DFT results

Task: estimate the LAK on r2SCAN geometries result for an O atom (bonded to 4 In; 3.55 Å from the defect) at an O vacancy (charge 0; the missing O was bonded to 4 In; nearest metals In at 2.0 Å, In at 2.1 Å, In at 2.3 Å, In at 2.8 Å and In at 3.4 Å) in non-crystalline In2O3 (remark: such values missed their lab check; a learned potential made the glass; the structure isn't a minimum in HSE06; it may ionize in a larger cell).
Answer: ¹⁷O quadrupole coupling C_Q (eQV_zz/h) 0.86 MHz

Task: estimate the LAK on r2SCAN geometries result for an O atom (bonded to 3 Ga; 3.33 Å from the defect) at interstitial H (charge -1; as a hydroxyl; nearest metals Ga at 2.5 Å, Ga at 2.6 Å, Ga at 2.9 Å, Ga at 3.2 Å and Ga at 3.2 Å) in non-crystalline Ga2O3 (remark: such values missed their lab check; a learned potential made the glass; it may ionize in a larger cell; metals trap two of the electrons).
Answer: ¹⁷O quadrupole coupling C_Q (eQV_zz/h) 4.83 MHz

Q: What does DFT (r2SCAN) give for an O vacancy with added F near the interface of amorphous La2O3 on amorphous SiO2 (0.5 Å into the amorphous La2O3 from interface 1) (remark: one site in one model; not checked against measurements)?
A: The Eb(F) at constant q = +1 (vs. free F atom, Eb > 0 means bound) is 6.86 eV and the F binding energy with EF at midgap of a-La2O3 (free-atom reference, positive = bound) is 6.59 eV.

Q: What does rev-vdW-DF2 give for the reaction SiH3N(CH3)2* → N(CH3)2* + SiH3* on Ni-terminated δ-Ni2Si(100) (axes b < a < c) precovered with 2.9 PF3 per nm² (slab cell with a surface area of 1.05 nm²) (remark: this method missed its lab check on clean surfaces' barriers)?
A: The energy of the activated complex relative to the reactant in the gas phase is -1.22 eV and the ETS(covered) − ETS(clean), both relative to the gas phase is 0.14 eV.